DFT results

formula & functional & remark & segregation energy from its most stable site in bulk Ir (negative if bound) [eV] \\
\hline
GB diffusion of P in fcc Ir, Σ9 (221)[1$\bar{1}$0] symmetric tilt boundary & r2SCAN meta-GGA & this method missed its lab check & -2.12 \\